SrCaAu2Sn2 [P-3m1], (11-20) surface, 7.2 Å film | GGA-PBEsol | work function: 3.8 eV
Ti2Pd3 [Cmcm], (010) surface, 7.0 Å film | GGA-PBEsol | density of states within about 0.4 eV of the Fermi level: 1.013 states/eV per atom
γ-Ti3O5, N replacing O (N_O) (site 1 of 3), on 1 of 20 sublattice sites | LDA (remark: doubtful: it includes the strain energy of another functional's geometry) | substitution energy: 2.2 eV
F1 In1 Mo1 O4 [C2/m, no. 12] | HSE | theoretical widest gap near the Fermi level: 5.557 eV | theoretical gap between filled and empty levels: 5.557 eV
barium scandium nitride (Ba2ScN4) [I4/mmm, no. 139] | r²SCAN | lattice constant a: 4.273 Å | lattice constant c: 13.77 Å | density: 4.960 g/cm³ | mean distance to the nearest neighbour: 2.323 Å | mean distance from Sc to its 6 nearest neighbours: 2.133 Å
Pd-Ag-Zn compound Pd2AgZn [P4/mmm, no. 123], neutral Ag vacancy (V_Ag), 32-atom supercell, referenced to the pure elements | AM05 (remark: doubtful: it includes the strain energy of another functional's geometry) | formation energy: 1.9 eV
OsTe2 [Pnnm], (010) surface, 12.8 Å film | r²SCAN | mean distance to the nearest neighbour: 2.600 Å | distance between the film's outermost nuclei: 11.48 Å | shortest distance between two atoms: 2.507 Å
silver fluoride (Ag2F5) [C2/c, no. 15], (1 0 0) surface, film thickness 13.5 Å | r²SCAN | density of states within about 0.2 eV of the Fermi level: 0.386 states/eV per atom
Ca-Pd compound Ca2Pd3 [P4/mbm, no. 127], (1 0 1) surface, film thickness 10.7 Å | MS-PBEl (remark: doubtful: it includes the strain energy of another functional's geometry) | surface energy: 0.9 J/m²
Pt-Pd-In compound PtPd3In4 [R-3m, no. 166], neutral Pd on the In site (Pd_In) (next to 7 Pd and 1 Pt), 32-atom host supercell | HSE | density of states within about 0.4 eV of the Fermi level: 0.290 states/eV per atom
Ga5Al2Sb7 [P1], Pb substituting for Ga (site 1 of 3), 1 in 10 | HSE | theoretical widest gap near the Fermi level: 0.581 eV | theoretical gap between filled and empty levels: 0.000 eV
YScPd [P31m], neutral Pd vacancy (9-fold site), 27-atom cell, from the pure elements | HSE (remark: doubtful: it includes the strain energy of another functional's geometry) | formation energy: 3.7 eV
NbRh [P4/mmm], (101) surface, 4.6 Å film | r²SCAN+D3(BJ) (remark: doubtful: the cells may differ in a second way, such as a distortion that only some of them made, so their differences needn't come from the stated change) | work function: 4.6 eV
Ca-Y-Pt compound CaY4Pt5, (101) slab, ≈10-Å-thick layer, film plane {510} in the underlying cubic frame | HSE | work function: 3.6 eV
As1 Ga6 In1 Sb6 [Cm, no. 8] | GGA-PBEsol | lattice constant a: 7.486 Å | lattice constant b: 4.322 Å | lattice constant c: 24.82 Å
Fe-Ir-Rh compound Fe2IrRh6 [C2/m, no. 12], (0 0 1) surface, film thickness 6.4 Å | LDA (remark: doubtful: it includes the strain energy of another functional's geometry) | surface energy: 2.9 J/m²